With DFT-r2SCAN, we obtain for a Zn atom (bonded to 4 O and 1 H; to 4 O without the defect; 1.79 Å from the defect) at an O vacancy holding one H (charge +1; as H on metal; the missing O was bonded to 1 Ga and 2 Zn; nearest metals Ga at 1.7 Å, Zn at 1.8 Å, Zn at 2.4 Å, Zn at 3.3 Å and Zn at 3.4 Å) in amorphous InGaZnO4 of low density (5.53 g/cm³) (remark: not checked against measurements; a learned potential made the glass; without the cell's charged background, about 0.2 eV higher per unit of positive charge; with the core hole its sign may differ) a Zn 1s XPS binding energy shift (initial-state approximation) referenced to the mean of all Zn sites in the defect-free film of 0.74 eV and a defect-induced initial-state shift in the Zn 1s binding energy of the same atom of 0.45 eV.